First-principles data

1. cubic K₄I₃Cl [#221]: PBE directionally averaged hole effective mass (harmonic mean) 1.185 mₑ, G_VRH 6.19 GPa, isotropic Young's modulus in the Voigt–Reuss–Hill (VRH) scheme 15.73 GPa, largest normal-mode wavenumber at the simulation cell's Brillouin-zone center 114.9 cm^-1, Poisson's ratio (Voigt–Reuss–Hill average) 0.271, longitudinal sound speed in the polycrystalline material 2.681 km/s
2. trigonal CaZn₂P₂ [#164]: r2SCAN directionally averaged hole effective mass (harmonic mean) 0.243 mₑ
3. double perovskite Cs₂NaYBr₆: PBE (remark: doubtful) directionally averaged hole effective mass (harmonic mean) 1.398 mₑ
4. trigonal Pb₃Se₂Te [#164]: PBEsol (remark: doubtful) directionally averaged hole effective mass (harmonic mean) 0.102 mₑ
5. tetragonal MgZnF₄ [#109]: PBEsol (remark: doubtful) directionally averaged hole effective mass (harmonic mean) 2.881 mₑ
6. tetragonal BeZnS₂ [#115]: SCAN directionally averaged hole effective mass (harmonic mean) 0.454 mₑ, G_VRH 49.85 GPa, isotropic Young's modulus in the Voigt–Reuss–Hill (VRH) scheme 126.2 GPa, elastic stiffness constant C11 164.2 GPa, elastic stiffness constant C12 34.06 GPa
7. ZnTe: revPBE directionally averaged hole effective mass (harmonic mean) 0.201 mₑ; vs expt.: hole mass 0.65 m_e (298 K)
8. hexagonal Cs₃Sb [#194]: TASK (remark: doubtful) directionally averaged hole effective mass (harmonic mean) 1.887 mₑ